We ran PBE+U on orthorhombic Rb4YCoO5 (space group Cmcm) and found that its atomic volume is 20.3 Å³/atom.